Computed values

compound, symmetry, case, functional, remark, result
Y6InAgZn4, I4/mmm, -, LDA, -, density of states within about 0.4 eV of the Fermi level 0.884 states/eV per atom
In7N3Sb4, "R3, rhombohedral", under 4 GPa, rSCAN, -, density of states within about 0.4 eV of the Fermi level 0.191 states/eV per atom
WTlOI2Br2, C2/m, -, rVV10, -, density of states within about 0.4 eV of the Fermi level 0.573 states/eV per atom; shear modulus (Hill average) 18.61 GPa; Young's modulus (Hill average) 46.86 GPa; highest zone-centre vibration of the computed cell 438.8 cm⁻¹; energy of mixing from WTlOBr4 and WTlOI4 in the C2/m structure 2.685 meV/atom; Poisson's ratio (Hill average) 0.259
TiSi4TaC6, "P3m1, trigonal", -, LDA, "doubtful: the average over energy may be far from the value at the Fermi level itself, and can even change the other way", density of states within about 0.4 eV of the Fermi level 0.179 states/eV per atom
Y4InGa3Se2, Pm, -, HSE06, -, density of states within about 0.4 eV of the Fermi level 0.196 states/eV per atom; energy of mixing from Y2Ga2Se and Y2In2Se in the R-3m structure 12.49 meV/atom
Na2ScMnSe4, "P2/m, monoclinic", -, PBEsol, -, density of states within about 0.4 eV of the Fermi level 0.236 states/eV per atom; spin polarisation near the Fermi level 82.92 %; shear modulus (Hill average) 24.95 GPa; Young's modulus (Hill average) 63.61 GPa; highest zone-centre vibration of the computed cell 264.8 cm⁻¹; largest spin moment on one atom 3.763 μB
HfV2Al3In, "Fmm2, orthorhombic", -, PBEsol, -, density of states within about 0.4 eV of the Fermi level 0.590 states/eV per atom; shear modulus (Hill average) 83.35 GPa; Young's modulus (Hill average) 206.8 GPa; highest zone-centre vibration of the computed cell 383.2 cm⁻¹; energy of mixing from HfV2In4 and HfV2Al4 in the I4/mmm structure 19.04 meV/atom; Poisson's ratio (Hill average) 0.241
Nb4Rh4Sn3Sb, P-43m, +1% biaxial strain in the (111) plane, r2SCAN+SOC, -, "density of states within about 0.4 eV of the Fermi level 0.870 states/eV per atom; energy relative to the unstrained cell 3.125 meV/atom; mean in-plane stress, positive in tension 2.526 GPa"